First-principles data

According to r2SCAN+D3(BJ), As_S (site 3 of 3) in Pt5S3Se5Te2 (space group P3m1) (substituted fraction x = 1/9) has an electronic DOS in a window of about ±0.4 eV centered on the Fermi energy of 0.216 states/eV per atom.